Simulation summary

r2SCAN+rVV10 predicts that CuAl2SiTe6 (C2) has a formation energy of -0.3 eV/atom.
hybrid DFT (HSE06) gives NaNbN2 (R-3m) a theoretical least direct gap of 2.27 eV and a density of 5.05 g/cm³.